{"formula": "orthorhombic CaTiO3", "sg": "Imma", "xc": "hybrid DFT (HSE06)", "calculated band gap [eV]": 3.7, "expt.": "CaTiO3 (Pnma): band gap = 3.49 eV"}
{"formula": "rhombohedral PbZn3Se2Te2", "sg": "R3m", "xc": "SCAN+rVV10", "energy of formation [eV per atom]": -0.5}